Calculated properties

Ru(CH₂CHCHCH) on the (101̄5) surface of ruthenium
functional: rev-vdW-DF2
nearest-neighbour distance from adsorbate Ru to surface Ru: 2.47 Å
nearest-neighbour C_ads–Ru_surf distance: 2.15 Å
Ru–C bond length in the adsorbate: 2.06 Å
d(C–C) in the adsorbate: 1.44 Å

reaction Nb(CH3O)5(g) + 2 SiH2Cl2(g) → NbSi2(s) + 5 HCHO(g) + 5/2 H2(g) + 4 HCl(g)
functional: ωB97M-V with measured sublimation enthalpies and rev-vdW-DF2's formation energy of the solid
remark: this method missed its lab check
ΔrH(298 K): 8.76 eV

reaction CH₃C(O)OOH + SiH₂(OH)(SiH₃) → CH₃COOH + SiH₂(OH)(OSiH₃) in aqueous solution, 1 M undissociated species in pure water, implicit solvent only
functional: ωB97M-V/SMD//B3LYP-D4
remark: checked against only a few measurements
ΔG at 25 °C: -540.4 kJ/mol
ΔE_rxn (electronic): -548.2 kJ/mol

gas-phase oxidative addition Rh(acac)(cod) + NH3 → RhH(acac)(NH2)(cod), acac: acetylacetonate, cod: 1,5-cyclooctadiene
functional: transition-state theory with Eckart tunneling on ωB97M-V//ωB97X-D3(BJ)
remark: this method missed its lab check on rates; may be far slower at low pressure
log10 of the high-pressure-limit rate constant (cm³ molecule⁻¹ s⁻¹) at 100 °C: -36.9
log10 of the high-pressure-limit rate constant (cm³ molecule⁻¹ s⁻¹) at 200 °C: -31.9
log10 of the high-pressure-limit rate constant (cm³ molecule⁻¹ s⁻¹) at 300 °C: -28.6
log10 of the high-pressure-limit rate constant (cm³ molecule⁻¹ s⁻¹) at 400 °C: -26.3